Simulation summary

crystal, case, functional, remark, result
amorphous gallium-zinc oxide (1:2 Ga:Zn), "O atom (bonded to 3 Ga; 2.93 Å from the defect) at an O vacancy holding one H (charge -1; as H on metal; the missing O was bonded to 1 Ga and 3 Zn; nearest metals Ga at 1.7 Å, Zn at 1.9 Å, Zn at 2.1 Å, Zn at 2.3 Å and Ga at 3.5 Å)", r2SCAN, "such values missed their lab check; a learned potential made the glass; metals trap two of the electrons, and in HSE06 such forms are almost never as stable as charge +1", quadrupole coupling C_Q of ¹⁷O 5.70 MHz; field-gradient asymmetry η 0.29
a single C adatom on Mo(100), -, r²SCAN+rVV10, this method missed its lab check on barriers; probably depends on the cell's size; the slab's magnetism may be an artefact, hopping diffusion barrier in the easiest direction 1.771 eV; hopping diffusion barrier in the second easiest direction 1.788 eV